LAK on r²SCAN geometries run on InGaZnO4:W (R3m) at a doping concentration of 4.9×10²⁰ cm⁻³ (4% of Ga replaced), Ga and Zn separated into different layers, periodic neutral dopants, undoped r2SCAN lattice parameters, site sym. 3m, w/o SOC (remark: not checked against measurements; another form is close in energy, and other methods may prefer it) finished: tungsten character of the conduction band edge = 0.5 %, exchange splitting of the conduction band minimum (minority minus majority spin) = 0.013 eV